Computed values

| Formula | Symmetry | System | Functional | Remark | Average electron effective mass [m_e] | experiment |
|---|---|---|---|---|---|---|
| rock salt magnesium oxide | - | under uniaxial strain of +1.5% in the [110] direction | PW91 | - | 0.34 | - |
| Al2MoO6 | P42/mnm | - | DFT-r2SCAN | - | 1.04 | - |
| TiO2 (titanium dioxide) | Fm-3m | with the lattice vectors of ZrO2 | DFT-r2SCAN | - | 1.08 | unstrained TiO2 (anatase, I41/amd): electron mass 1 m_e (approximate) |
| GeSnS2Se2 | - | freestanding sheet, -1.2% uniaxial strain along the shortest lattice vector | DFT (LDA) | doubtful: the gap is so narrow that the bands may be inverted | 0.36 | - |
| GeTeO4 | Cmmm | - | DFT-PBE | - | 0.97 | - |
| W4S5Se3 | P3m1 | -1.5% biaxial strain in the (0001) plane | GFN1-xTB (tight binding) | - | 0.85 | - |
| CuAlTi2O6 | R3 | - | DFT-PBEsol | doubtful | 2.96 | - |
| Ge3Hf3N8 | R3 | - | DFT-PBEsol | - | 0.31 | - |
| Li2TiMoO6 | R3 | +3% biaxial strain in the (11-20) plane, other dimensions held | DFT-PBE | doubtful | 2.79 | - |
| KBiHf2O6 | Fm-3m | - | r2SCAN+SOC | - | 0.35 | - |
| BN (boron nitride) | P-6m2 | under biaxial strain of +3% in the (0001) plane | r2SCAN+rVV10 | - | 0.79 | - |
| WMo3S6Se2 | Cm | under an applied pressure of 1.5 GPa | r2SCAN+D3(BJ) | doubtful | 0.56 | - |
| ordered CsI0.5Br0.5 | Fm-3m | - | DFT-PBEsol | - | 0.29 | - |
| TaNb2AsO10 | Pm | under uniaxial strain of -3% in the [010] direction | DFT-r2SCAN | - | 0.77 | - |
| HgZn3S3Se | P3m1 | under uniaxial strain of +3% in the [1-100] direction | RPBE | - | 0.13 | - |
| Cd3ZnS3Se | Pm | under uniaxial strain of +0.75% in the [010] direction | DFT (LDA) | - | 0.12 | - |